Simulation summary

Compound; System; Functional; Silicon-oxygen distance in the transition-state geometry, for the bond that forms [Å]; Oxygen-hydrogen distance in the transition-state geometry, for the bond that forms [Å]; Silicon-hydrogen distance in the transition-state geometry, for the bond that forms [Å]; r‡(O-H), shorter of two cleaved bonds [Å]; r‡(O-H), longer of two cleaved bonds [Å]; r‡(Si-Si), bond cleaved in the reaction [Å]
H-terminated Si(100)-(2×1), one H per dimer atom; "etch step (*Si)2Si(OH)2 + H2O(g) + H2O(g) → (*Si)Si(OH)3 + *SiH + H2O(g) (H2O breaking the Si-Si back bond, with a second H2O as the proton's relay; once the site has reacted with 1 H2O), 1.18 nm^2 surface supercell"; r2SCAN+rVV10; 1.67; 1.03; 2.47; 1.01; 1.52; 3.66